the gas-phase reaction HfCl4 + B(OH)(OSiH3)2 → Hf(OB(OSiH3)2)Cl3 + HCl (second reactant: a molecular model of boron's hydroxyl; surface modeled: silica) was studied in ωB97M-V//ωB97X-D3(BJ) (remark: not checked against measurements; the saddle lies below the separated products; another of the model's groups binds in the highest saddle, which may lie too low), where its enthalpy of the singlet transition state relative to the separated reactants at 298 K equals -3.8 kJ mol⁻¹.

Within PW6B95-D3(BJ)//ωB97X-D3(BJ), the gas-phase protolysis Pt(CH3)2(cod) + HCOOH → Pt(HCOO)(CH3)(cod) + CH4 (cod: 1,5-cyclooctadiene) (remark: the same calculation in ωB97M-V missed its lab check on activation energies) is found to have an enthalpy of the singlet transition state relative to the separated reactants at 298 K of 74.2 kJ mol⁻¹.

the homogeneous gas-phase silylation step SiCl₄ + SiHCl₃ → Si₂Cl₆ + HCl was studied in r²SCAN-D4//ωB97X-D3(BJ) (remark: not checked against measurements), where its enthalpy of the singlet transition state relative to the separated reactants at 298 K equals 269.2 kJ mol⁻¹.

Within PBE0-D3(BJ)//ωB97X-D3(BJ), the homogeneous gas reaction AlH(CH₃)₂ + NH₂ → Al(CH₃)₂ + NH₃ (abstraction route) (remark: the same calculation in ωB97M-V missed its lab check on activation energies; the saddle lies below the separated products) is found to have a 298 K activation enthalpy for the doublet channel measured from the separated-reactant asymptote of -113.8 kJ mol⁻¹.

Within PBE0-D3(BJ)//ωB97M-V, the gas-phase reaction TiCp2Me2 + H2 → TiCp2HMe + CH4 (remark: not checked against measurements) is found to have an apparent enthalpy barrier of the single step at 298 K, relative to infinitely separated reactants of 81.2 kJ mol⁻¹.

the gas-phase reaction Ti(N(CH3)2)4 → Ti(CH3NCH2)(N(CH3)2)2 + HN(CH3)2 was studied in r²SCAN+rVV10//PBE0-D3(BJ) (remark: the same calculation in ωB97M-V missed its lab check on main-group barriers; the saddle lies below the separated products), where its activation enthalpy of an individual reaction step at 298 K equals 136.8 kJ mol⁻¹.

the gas-phase ligand exchange TaF5 + SiH(CH3)3 → TaHF4 + SiF(CH3)3 was studied in PBE0-D3(BJ)//ωB97X-D3(BJ) (remark: not checked against measurements), where its enthalpy of the singlet transition state relative to the separated reactants at 298 K equals 45.4 kJ mol⁻¹.

Within PBE0-D3(BJ), the gas-phase reaction cyclo[C(CH(CH3)2)CH2CH2CH(CH3)CH2CH] → cyclo[C(CH(CH3)2)CHCH2CH(CH3)CHCH] + H2 (remark: the same calculation in ωB97M-V missed its lab check on main-group barriers) is found to have an activation enthalpy of an individual reaction step at 298 K of 247.1 kJ mol⁻¹ and a transition-state entropy relative to reactants at 298 K and 1 bar, one step of -6 J/(mol K).